crystal, space group, system, measured, method, result
O6V2Zn, Amm2, -, -, PBEsol+U, mean electronic relative permittivity 3.793; long-wavelength refractive index (mean over directions) 1.948
zinc-blende BeSe, -, -, band gap = 4.2 eV, DFT-HSE06, calculated band gap 3.52 eV
GeMgV, P4/nmm, -, -, SevenNet-l3i5 (machine-learned potential), volume 17.0 Å³ per atom
Ga3PtSr, I4mm, at a pressure of 5 GPa, -, MACE-MPA-0 (machine-learned potential), volume 19.6 Å³ per atom